Compound & Symmetry & Functional & Result \\
\hline
Ir$_{6}$Ru$_{2}$V & C2/m, #12 & r2SCAN & formation energy -0.19 eV atom⁻¹ \\
Y7IrS5 & Cmc21 & r2SCAN & total DOS at the Fermi energy calculated with SOC 0.38 per eV per atom; E$_{coh}$ with spin-orbit coupling 5.73 eV atom⁻¹ \\